crystal & symmetry & case & functional & remark & result \\
\hline
CuMoTiZr & F-43m & Mg dopant on a Ti site, 1 in 8 & r²SCAN & doubtful & energy of substitution 1.0 eV \\
Mo2SSe2Te & Cm & free-standing 2D crystal, 2 layers & r2SCAN+D3(BJ) & - & energy of cleavage 0.5 J/m2 \\